With PBE, we obtain for orthorhombic cadmium stannate a calculated largest E_g near the Fermi energy of 0.552 eV and a calculated E_LUMO − E_HOMO of 0.552 eV.

Calculations on a 2D form of 3R-tungsten disulfide (2 layers thick) with PBE+D3(BJ) yield a conduction-band effective mass of 0.64 mₑ.

Calculations on Na2H6SeSO10 (space group P1) with MACE-MPA-0 (machine-learned potential) yield a compression modulus of 22 GPa.

With PBEsol, we obtain for Ta (space group Im-3m) a compression modulus of 208 GPa. In experiments on it, the bulk modulus is 194 GPa (isothermal, pressure derivative fixed from ultrasonics, diamond anvil cell XRD).